First-principles data

borosilicate glass with four B to 15 Si (modelled as Si30B8O72), reaction B-O + H2O → B-OH + H-O of one molecule with one B-O bond, at one 1.37 Å bond picked as typical, with the attacked B bonded to 3 O, and the leaving O to 1 B and 1 Si at an angle of 130° to the bond | r²SCAN+rVV10 (remark: barely checked against measurements; the glass is a bond-switching model; other bonds change too; probably about 0.2 eV too low, to judge by coupled cluster on molecules) | barrier height from the molecule's lowest-energy configuration adjacent to the bond: 1.35 eV
otherwise clean Si0.5Ge0.5(001)-(2×1) coherently strained to Si (−2.0% strain), reaction Ge2H5* → GeH2* + GeH3* (decomposition of an adsorbed fragment; the group's GeH3 moves to a surface Si atom that is two bonds from its site, and its Ge atom bonds to a surface Si atom that is bonded to its site) at the two atoms of one dimer (Si-Ge2H5 and Si-H), cell cross-section 2.36 nm² parallel to the surface | RPBE//r²SCAN+rVV10 (remark: r2SCAN+rVV10 missed its lab check on barriers; one random arrangement of the alloy; the saddle covers only part of the step) | activation energy E_a: 2.09 eV
bare hexagonal La2O3(0001), reaction MoO2Cl2 → MoO2Cl* + Cl* (dissociative adsorption), cell cross-section 1.20 nm² parallel to the surface | r²SCAN+rVV10 (remark: this method missed its lab check on barriers; a higher saddle may lie on the way; a lower path may exist; the saddle covers only a later part of the step) | ΔE‡ (from the adsorbed state): 0.50 eV | transition-state energy relative to the separated reactants: -2.11 eV | energy barrier of the reverse step: 1.08 eV | energetic span of the reaction path (largest rise from any state to a later one): 0.50 eV
strained Si(001)-2x1:H (+1.5% in-plane, negative for compression), reaction PH3(g) + H* → PH2* + H2(g) (exchange with a surface group; the two bonds swap partners) at a surface Si atom, cell cross-section 2.44 nm² parallel to the surface | ωB97M-V//r²SCAN+rVV10 (remark: not checked against measurements) | ΔE‡ (from the adsorbed state): 2.62 eV | transition-state energy relative to the separated reactants: 2.31 eV | activation energy of the reverse reaction starting from the adsorbed products: 2.56 eV | overall energy barrier including desorption (largest rise from any state to a later one): 2.62 eV
α-cristobalite SiO2(101) with 4.9 F per nm², etch step (*O)SiF3 + HF(g) → *OH + SiF4(g) (HF breaking the last Si-O back bond; once the site has reacted with 2 HF), 1.63 nm² cell | r²SCAN+rVV10 (remark: this method missed its lab check on barriers) | barrier height ΔE‡ above the adsorbed pre-reaction complex: 1.25 eV | transition-state energy relative to the separated reactants: 0.81 eV | reverse barrier height measured from the adsorbed product state: 1.31 eV | overall energy barrier (largest increase from any state to a subsequent one, including desorption): 1.25 eV
hydroxylated monoclinic ZrO2(-111), with 4.5 bridging OH per nm², reaction O-H* + SiMe2(NMe2)2 → O-SiMe2(NMe2)* + HNMe2 (SiMe2(NMe2)2 = bis(dimethylamino)dimethylsilane), 1.33 nm² cell | rev-vdW-DF2//r²SCAN+rVV10 (remark: r2SCAN+rVV10 missed its lab check on barriers; includes a rearrangement of the surface) | barrier height measured from the adsorbed state: 0.86 eV
SiBCN (amorphous, 8 at% H, model formula Si28B24N54C8H10), reaction B-N + H2O → B-OH + H-N of one molecule with one B-N bond, at the bond with the lowest TS energy found | rev-vdW-DF2 on r²SCAN+rVV10 geometries (remark: barely checked against measurements; the glass is a bond-switching model; this glass's gap and easiest reactions may be those of defects; probably about 0.2 eV too low, to judge by coupled cluster on molecules; the attacked bond doesn't fully break; includes the molecule's move from another atom, where it may react more easily) | barrier height from the molecule's lowest-energy configuration adjacent to the bond: 0.80 eV
hydrogen-covered 4H-SiC(11-20), reaction H* + H* → H2(g) (recombinative desorption) at two bonded surface atoms (Si-H and C-H), cell cross-section 1.07 nm² parallel to the surface | RPBE//r²SCAN+rVV10 (remark: r2SCAN+rVV10 missed its lab check on barriers) | activation energy E_a: 3.35 eV | activation energy of the reverse reaction starting from the adsorbed products: 0.68 eV
a-Si2N2O (NH2: 1.7 nm⁻², OH: 3.4 nm⁻², NH: 3.4 nm⁻²), reaction N-H* + SnCl4 → N-SnCl3* + HCl, cell footprint 1.18 nm² | rev-vdW-DF2//r²SCAN+rVV10 (remark: r2SCAN+rVV10 missed its lab check on barriers; a higher saddle may lie on the way; its edge-sharing tetrahedra may be unusually reactive; one patch of a glass that a learned potential made; the slab has a lower form) | barrier height measured from the adsorbed state: 0.83 eV | transition-state energy relative to the separated reactants: -0.27 eV
non-crystalline Si3N4 with 4.3 surface NH2 and 4.3 surface NH per square nanometer, reaction Ta(NtBu)(NMe2)3 → TaC10H27N4* (in which the surface's N-Si bond parts; Ta(NtBu)(NMe2)3 = (tert-butylimido)tris(dimethylamido)tantalum), cell footprint 1.16 nm² | HSE06-D3(BJ)//r²SCAN+rVV10 (remark: r2SCAN+rVV10 missed its lab check on barriers; crowded by its periodic images; its edge-sharing tetrahedra may be unusually reactive; one patch of a glass that a learned potential made; the slab has a lower form) | barrier height measured from the adsorbed state: 1.23 eV
clean monoclinic HfO2(001) surface, etch step CCl4(g) → CCl3 (near the surface, with no covalent bond to it) + Cl (on 2 Hf), where the CCl3 is held as a cation (CCl4 breaking its C-Cl bond), simulation cell with a 1.06 nm² cross-section parallel to the surface | r²SCAN+rVV10 (remark: not checked against measurements; the surface is metastable, as it has a lower form) | barrier height measured from the adsorbed state: 0.53 eV | transition-state energy relative to the separated reactants: -0.16 eV | effective barrier, defined as the largest rise from any state to a later state: 0.53 eV
bare NiAl(110), reaction RuCp2 → C10H9Ru* + H* (by C-H scission; RuCp2 = bis(cyclopentadienyl)ruthenium), 0.92 nm² cell | r²SCAN+rVV10 (remark: this method missed its lab check on barriers) | barrier height measured from the adsorbed state: 0.78 eV | transition-state energy relative to the separated reactants: 0.13 eV
AlN(10-10), outermost Al atoms each bonded to one NH2, outermost N atoms each bonded to one H, reaction N-H* + Hf(NEtMe)4 → N-Hf(NEtMe)3* + HNEtMe (first ligand exchange), cell cross-section 0.93 nm² parallel to the surface | r²SCAN+rVV10 (remark: this method missed its lab check on barriers; crowded by its periodic images) | ΔE‡ (from the adsorbed state): 0.77 eV | transition-state energy relative to the separated reactants: -0.47 eV | activation energy of the reverse reaction starting from the adsorbed products: 0.41 eV | overall energy barrier including desorption (largest rise from any state to a later one): 0.77 eV
Ge(100)-(2×1), with one H on each dimer atom, reaction Ge-H* + TiCl4 → Ge-TiCl3* + HCl (ligand exchange on a hydrogen-ended surface), 1.28 nm² cell | RPBE//r²SCAN+rVV10 (remark: not checked against measurements) | ΔE‡ (from the adsorbed state): 1.41 eV | transition-state energy relative to the separated reactants: 1.91 eV | activation energy of the reverse reaction starting from the adsorbed products: 0.31 eV | overall energy barrier including desorption (largest rise from any state to a later one): 1.91 eV
a-Hf2Si2O5N2, reaction Si-O + H2O → Si-OH + H-O of one molecule with one Si-O bond, at the bond with the lowest TS energy found | rev-vdW-DF2 on r²SCAN+rVV10 geometries (remark: barely checked against measurements; a learned potential made the glass; probably about 0.2 eV too low, to judge by coupled cluster on molecules; the search is unsure in glasses with a metal; the attacked bond doesn't fully break; includes the molecule's move from another atom, where it may react more easily) | barrier height from the molecule's lowest-energy configuration adjacent to the bond: 0.68 eV
clean Si(001)-2×1 with one Sn atom just underneath the site, reaction PH3(g) → PH2* + H* (dissociative adsorption) at the two atoms of one dimer (bare Si and bare Si), cell cross-section 2.36 nm² parallel to the surface | r²SCAN+rVV10 (remark: this method missed its lab check on barriers; the adsorbed state is at another site) | ΔE‡ (from the adsorbed state): 0.75 eV
clean (111) surface of copper, reaction AlEt3 → AlEt2* + Et* (AlEt3 = triethylaluminium), cell footprint 0.88 nm² | rev-vdW-DF2//r²SCAN+rVV10 (remark: r2SCAN+rVV10 missed its lab check on barriers; crowded by its periodic images) | barrier height measured from the adsorbed state: 0.16 eV | transition-state energy relative to the separated reactants: -0.86 eV
bare MgO(100) surface, etch step HBr(g) → Br (on 1 Mg) + H (on 1 O) (HBr splitting its H-Br bond, starting over Mg and O), simulation cell with a 1.41 nm² cross-section parallel to the surface | r²SCAN+rVV10 (remark: not checked against measurements; no saddle was found) | activation energy referenced to the starting configuration of the path: 0.00 eV
bare TiN(100) surface, reaction [C4H7O]* + RuCp2 → C5H5* + [C4H7O]Ru(C5H5)* (RuCp2 = bis(cyclopentadienyl)ruthenium) at a full inhibitor layer of butanal (bound by butanal → C4H7O* + ½ H2; 5.6 per nm²), cell footprint 1.78 nm² | rev-vdW-DF2//r²SCAN+rVV10 (remark: not checked against measurements; from a constrained structure, not a true saddle; its electronic state is in doubt) | barrier height measured from the adsorbed state: 5.82 eV
clean (110) surface of molybdenum, reaction Mo(C6H6)2 → C12H11Mo* + H* (by C-H scission) at a full inhibitor layer of acetic acid (bound by AcOH → C2H3O* + O* + ½ H2; 3.9 per nm²), cell footprint 1.54 nm² | optB88-vdW//r²SCAN+rVV10 (remark: not checked against measurements; the top may be a constrained point on the way into the layer) | barrier height measured from the adsorbed state: 2.57 eV
amorphous Al2O3 surface with an OH density of 7.2 nm⁻², reaction OH* + EtOH → OEt* + H2O (EtOH = ethanol), cell footprint 1.11 nm² | optB88-vdW//r²SCAN+rVV10 (remark: r2SCAN+rVV10 missed its lab check on barriers; one patch of a glass that a learned potential made; the slab has a lower form) | barrier height measured from the adsorbed state: 0.92 eV | transition-state energy relative to the separated reactants: -0.25 eV
amorphous Ta2O5 surface with an OH density of 4.7 nm⁻², reaction Hf(NMe2)4 → Hf(NMe2)3* + NMe2* (Hf(NMe2)4 = tetrakis(dimethylamido)hafnium), cell footprint 1.27 nm² | rev-vdW-DF2//r²SCAN+rVV10 (remark: r2SCAN+rVV10 missed its lab check on barriers; crowded by its periodic images; one patch of a glass that a learned potential made; the slab has a lower form) | barrier height measured from the adsorbed state: 0.18 eV | transition-state energy relative to the separated reactants: -1.65 eV
otherwise clean In0.25Ga0.75N(10-10) surface, reaction H* + H* → H2(g) (recombinative desorption) at two bonded surface atoms (Ga-H and N-H), cell cross-section 1.39 nm² parallel to the surface | HSE06-D3(BJ)//r²SCAN+rVV10 (remark: r2SCAN+rVV10 missed its lab check on barriers; one random arrangement of the alloy) | activation energy E_a: 2.46 eV | activation energy of the reverse reaction starting from the adsorbed products: 0.66 eV
GaAs(110), outermost Ga atoms each bonded to one OH, outermost As atoms each bonded to one H, reaction O-H* + MoO2Cl2 → O-MoO2Cl* + HCl (first ligand exchange), cell cross-section 1.35 nm² parallel to the surface | RPBE//r²SCAN+rVV10 (remark: r2SCAN+rVV10 missed its lab check on barriers) | ΔE‡ (from the adsorbed state): 0.65 eV | transition-state energy relative to the separated reactants: 0.65 eV | activation energy of the reverse reaction starting from the adsorbed products: 0.15 eV | overall energy barrier including desorption (largest rise from any state to a later one): 0.65 eV
clean tungsten (110) surface, reaction WF6 → WF5* + F* (dissociative adsorption), cell cross-section 1.13 nm² parallel to the surface | r²SCAN+rVV10 (remark: this method missed its lab check on barriers; a barrierless path may exist) | ΔE‡ (from the adsorbed state): 0.09 eV | transition-state energy relative to the separated reactants: -2.10 eV | energy barrier of the reverse step: 1.60 eV
Al(111) bearing 3.6 terrace Cl per nm², etch step *AlCl + *Cl → AlCl2(g) (the Al is an adatom, and takes Cl from the terrace), simulation cell with a 1.10 nm² cross-section parallel to the surface | RPBE//r²SCAN+rVV10 (remark: not checked against measurements; another form of the site takes a further ligand with no barrier; other bonds change too; the saddle may be that of another motion) | activation energy referenced to the starting configuration of the path: 0.36 eV | E_a,rev (from the adsorbed products): 0.49 eV